CO/graphene (one molecule, free-standing sheet, one C6 ring missing, 6 rim C replaced by O), in the physisorbed state; r²SCAN+rVV10; distance of its centre of mass from the sheet's mid-plane 2.16 Å; lateral distance of its centre of mass from the defect's centre 0.23 Å; angle between the line from the molecule's O to its C and the normal that points away from the sheet 77 degrees; Bader charge of the molecule 0.00 e; shortest distance from the molecule's C to the sheet's O 3.14 Å; shortest distance from the molecule's O to the sheet's O 3.28 Å
one CH$_4$ molecule on a suspended pristine bilayer of hexagonal SiO$_2$, activated complex for permeation; r²SCAN+rVV10; distance of its centre of mass from the sheet's mid-plane 2.06 Å; Bader charge of the molecule -0.01 e; shortest distance from the molecule's H to the sheet's Si 2.33 Å; shortest distance from the molecule's H to the sheet's O 1.96 Å; longest C-H bond length in the molecule 1.085 Å; widening of the opening (mean in-plane move of the nearest atoms away from the guest) 0.09 Å
one CO2 molecule on free-standing monolayer h-BN with a triangular nine-atom hole (six B and three N) whose 9 rim atoms each carry one H, in the physisorbed state; r²SCAN+rVV10; distance of its centre of mass from the sheet's mid-plane 1.65 Å; lateral distance of its centre of mass from the defect's centre 1.80 Å; acute angle between the molecule's axis and the sheet's normal 63 degrees; Bader charge of the molecule -0.02 e; shortest distance from the molecule's C to the sheet's N 2.99 Å; shortest distance from the molecule's O to the sheet's H 2.50 Å